Compound, Symmetry, Case, experiment, Method, Result
LaF₃, P3̄m1, at 12 GPa, "LaF3 (tysonite, P-3c1) at ambient pressure: refractive index = 1.6 (single crystal)", DFT (PBEsol), min. optical phonon freq. at Γ (imag. as negative) 72.06 1/cm; ⟨ε_∞⟩ 2.613; direction-averaged n(0) 1.617; extraordinary minus ordinary refractive index 0.022
delta-TiH₂, -, -1.5% biaxial strain in the (110) plane, -, PET-OMat-S (machine-learned potential), min. optical phonon freq. at Γ (imag. as negative) 1067 1/cm